DFT results

Calculations on the Fe-Pt-Mn-Ni compound Fe3Pt6Mn2Ni [C2/m] with DFT-PBEsol (remark: not the ground state) yield a ΔE_mix vs. Cmmm FePt2Ni and Cmmm FePt2Mn of -25.97 meV atom⁻¹, a Hill-averaged Poisson ratio of 0.308, a polycrystalline P-wave velocity of 4.694 km/s, a vt (polycrystal) of 2.471 km/s and a Debye temperature ΘD from the average sound velocity of 345.0 K.